- CaAg3Ga2 intermetallic [#65]: DFT (r2SCAN) magnitude of e²qQ/h at the Ga site 13.0 MHz, frequency of the uppermost Ga NQR line 6.53 MHz
- silver protactinium fluoride Ag4PaF10 [#87]: DFT (r2SCAN) Ag 4d orbital occupancy per atom 9.8, occupied Ag 4d band center relative to the Fermi level -1.34 eV, Pa 6d orbital occupancy per atom 1.3, occupied Pa 6d band center relative to the Fermi level -5.57 eV, Pa 5f orbital occupancy per atom 1.3, occupied Pa 5f band center relative to the Fermi level -4.33 eV